Calculated properties

We ran a search for surface states (r²SCAN) on Cd2Ge2AsP3 (C2) (remark: may differ on a face or cut of like energy) and found that its calculated energy depth to which empty surface states extend into the bandgap is 0.14 eV, its calculated energy by which filled surface states extend into the bandgap is 0.00 eV and its calculated energy range of the band gap covered by surface states is 0.14 eV.
When Cd3BeSe4 (P-43m) is calculated with a search for surface states (r²SCAN+rVV10), the calculated energy depth to which empty surface states extend into the bandgap is 0.00 eV, the calculated energy by which filled surface states extend into the bandgap is 0.07 eV and the calculated energy range of the band gap covered by surface states is 0.07 eV.
When CuAu-ordered InGaP2 (P-4m2) is calculated with a search for surface states (r²SCAN) (remark: may differ on a face or cut of like energy), the calculated energy depth to which empty surface states extend into the bandgap is 0.22 eV, the calculated energy by which filled surface states extend into the bandgap is 0.02 eV and the calculated energy range of the band gap covered by surface states is 0.24 eV.
When kesterite Ag2Se4SiZn is calculated with a search for surface states (r²SCAN) (remark: a learned potential puts a cut that couldn't be used 0.12 J/m² lower), the calculated energy depth to which empty surface states extend into the bandgap is 0.00 eV and the calculated energy by which filled surface states extend into the bandgap is 0.00 eV.
When Cu3VSe4 (P-43m) is calculated with a search for surface states (r²SCAN), the calculated energy depth to which empty surface states extend into the bandgap is 0.19 eV, the calculated energy by which filled surface states extend into the bandgap is 0.00 eV and the calculated energy range of the band gap covered by surface states is 0.19 eV.
We ran a search for surface states (r²SCAN) on Ba3Lu2O6 (I4/mmm) (remark: may differ on a face or cut of like energy) and found that its calculated energy depth to which empty surface states extend into the bandgap is 0.00 eV, its calculated energy by which filled surface states extend into the bandgap is 0.11 eV and its calculated energy range of the band gap covered by surface states is 0.11 eV.
When Sr3Cu2Sc2O5S2 (I4/mmm) is calculated with a search for surface states (r²SCAN), the calculated energy depth to which empty surface states extend into the bandgap is 0.00 eV, the calculated energy by which filled surface states extend into the bandgap is 0.00 eV and the calculated energy range of the band gap covered by surface states is 0.00 eV.
When Ba3Bi2O8 (R-3m) is calculated with a search for surface states (r²SCAN) (remark: may differ on a face or cut of like energy; the crystal distorts in a learned potential), the calculated energy depth to which empty surface states extend into the bandgap is 0.00 eV, the calculated energy by which filled surface states extend into the bandgap is 0.43 eV and the calculated energy range of the band gap covered by surface states is 0.43 eV.